DFT (PBEsol) predicts that a Zn-for-Cu substitution (Zn(Cu)) (next to 8 Al, 1 Cu and 5 Ir) in Ir2Ni3Cu3Al8 (#99) (1 out of 6) has a substitution energy E_sub of 0.63 eV.